[r2SCAN] AlGa₄Co [I4/mcm]: atomic volume = 15 Å3/atom
[r2SCAN+rVV10] PtSe2 [Pbcn], no spin: formation energy = -0.2 eV atom⁻¹
[r2SCAN] Ag₂PdMo [P2/m]: formation energy = 0.0 eV atom⁻¹
[r2SCAN] Cu₆NiCo₃ [R3m]: atomic volume = 11 Å3/atom
[r2SCAN] Mo₃B₂N₆ [Cmcm], spin-restricted: density = 6.29 g/cm³, cohesive energy = 5.86 eV atom⁻¹
[r2SCAN+rVV10] Ag2TaSbO6 [P21]: density = 7.50 g/cm³, energy relative to competing phases = 28 meV/atom, cohesive energy = 5.16 eV atom⁻¹
[r2SCAN+rVV10] NbCO₄ [R3̄]: atomic volume = 15 Å3/atom
[r2SCAN] Zn3(PO4)2 [P-1]: density = 4.44 g/cm³ [experiment: Zn3(PO4)2 (monoclinic): density 4 g/cm³ (288 K)]
[r2SCAN] Tc₄Re₅Ge [Amm2] (remark: with spin-orbit coupling): energy relative to competing phases = 41 meV/atom
[r2SCAN] Na₂Hg₂O₄ [P1̄]: atomic volume = 15 Å3/atom
[r2SCAN] Sc₃N [P6₃22]: G = 59 GPa, Young's modulus (Y) = 146 GPa
[r2SCAN] Sc₄N [Cmce]: density = 3.26 g/cm³, energy relative to competing phases = 66 meV/atom, cohesive energy = 4.99 eV atom⁻¹, total DOS at the Fermi energy = 0.30 per eV per atom
[r2SCAN+rVV10] Si₃O₅NH [Fmm2]: atomic volume = 16 Å3/atom
[r2SCAN+rVV10] AlHg₂AgSe₄ [I4̄2m], (001) surface: surface energy = 0.2 J/m^2
[r2SCAN] Fe2CuGe [I4/mmm]: net magnetic moment μ = 0.0 Bohr magnetons per atom
[r2SCAN] Cu17Sn16 [P-6m2]: atomic volume = 18 Å3/atom